DFT results

DFT (r2SCAN) predicts that Sb substituting for Ru in RuB2 (Pmmn) (1 in 8) has a substitution energy of 6.81 eV.